We ran r²SCAN on r²SCAN+rVV10 geometries on a Si atom (in ClHSi; bonded to H and Cl, and to O and 2 Ru of the surface) of reacted SiH3Cl (split into ClHSi (on O and Ru) and 2 × H (on Ru)) on Ru(0001) slab with an ordered (2×2) overlayer of O adatoms in threefold hcp positions (¼ monolayer) (coverage 0.99 per nm²) (remark: other products may be lower) and found that its Bader effective charge of silicon in the ground state is 2.35 e, its QTAIM charge of Si in the presence of the core hole, including the hole's charge is 1.66 e and its ΔN_Bader of the adsorbate (core-hole state minus ground state, overestimates charge transfer) is 1.17.
When Mg on Si's site next to interstitial K in α-quartz SiO2 (P3221) (charge -1) is calculated with r2SCAN, the q_Bader(Si) for one atom 3.1 Å from the defect center is 3.21 e, the q_Bader(O) for one atom 3.2 Å from the defect center is -1.58 e, the q_Bader(O) for one atom 3.3 Å from the defect center is -1.62 e, the q_Bader(O) for one atom 3.4 Å from the defect center is -1.63 e, the q_Bader(O) for one atom 3.5 Å from the defect center is -1.62 e and the O Bader charge averaged over 2 atoms located 3.8 Å from the center of the defect is -1.62 e.
When a Si atom (bonded to 2 H, and to N of the surface) of intact adsorbed SiH2 on (0001) face of beta-Si3N4 bearing 6.0 NH2 and 6.0 NH species per square nanometre (coverage 0.67 per nm²) is calculated with r²SCAN on r²SCAN+rVV10 geometries, the Bader effective charge of silicon in the ground state is 1.36 e, the QTAIM charge of Si in the presence of the core hole, including the hole's charge is 1.13 e and the ΔN_Bader of the adsorbate (core-hole state minus ground state, overestimates charge transfer) is 0.37.
When a surface Si atom (bonded to 3 Si, and to N of the adsorbate; 0.5 Å below the adsorbate-free surface's top heavy atom) beside intact adsorbed NH3 on adsorbate-free Si(100) with buckled Si-Si dimers in a p(2×2) arrangement (coverage 0.85 per nm²) is calculated with r²SCAN on r²SCAN+rVV10 geometries, the Bader effective charge of silicon in the ground state is 0.14 e and the QTAIM charge of Si in the presence of the core hole, including the hole's charge is -0.60 e.
We ran r2SCAN on a vacancy of C next to interstitial H in 4H-SiC (P63mc) (4H polytype, charge -1, on the C site with 4 Si at 1.89 Å, atom: Si with 1 H at 1.64 Å and 3 C at 1.90 to 1.92 Å, 1.6 Å from the defect) (remark: the vacancy's electrons may be shared out unevenly) and found that its ground-state partial charge on silicon from Bader analysis is 2.12 e and its defect-induced change in the Bader charge on silicon is -0.61 e.
We ran r²SCAN on r²SCAN+rVV10 geometries on a surface Si atom (bonded to H, Si and Ge, and to Cl of the adsorbate; level with the adsorbate-free surface's top heavy atom) beside reacted GeCl4 (split into Cl3Ge (on Ge) and Cl (on Si)) on Si0.5Ge0.5(100)(2×1) surface with one hydrogen atom bonded to each end of every dimer (coverage 0.82 per nm²) (remark: one random arrangement of the alloy; other products may be lower) and found that its Bader effective charge of silicon in the ground state is 1.36 e and its QTAIM charge of Si in the presence of the core hole, including the hole's charge is 0.43 e.
We ran r²SCAN on r²SCAN+rVV10 geometries on a surface Si atom (bonded to 3 Co, and to O of the adsorbate; level with the adsorbate-free surface's top heavy atom) beside intact adsorbed NO on clean Si-Co-Si trilayer-terminated CoSi2(111) (coverage 0.91 per nm²) and found that its Bader effective charge of silicon in the ground state is 1.11 e and its QTAIM charge of Si in the presence of the core hole, including the hole's charge is 0.36 e.